DFT results

With PET-OMat-S (machine-learned potential), we obtain for Na2HfAs2 [P-3m1] a polycrystalline shear modulus in the Voigt-Reuss-Hill approximation of 20.42 GPa, an E_Hill of 49.31 GPa, an elastic modulus C11 of 77.04 GPa, an elastic modulus C12 of 27.04 GPa, an elastic modulus C13 of 20.74 GPa and an elastic modulus C33 of 21.48 GPa.

Calculations on Ni2PdSn [P6_3/mmc] with PET-OMat-S (machine-learned potential) (remark: without LO-TO splitting) yield a highest optical phonon frequency at Γ of 241 1/cm.

With PBEsol, we obtain for In7P6Sb [R3m] (remark: without LO-TO splitting) a highest optical phonon frequency at Γ of 322 1/cm.

With r2SCAN, we obtain for WCo2Ni [P4/mmm] (remark: without LO-TO splitting) a highest optical phonon frequency at Γ of 258 1/cm.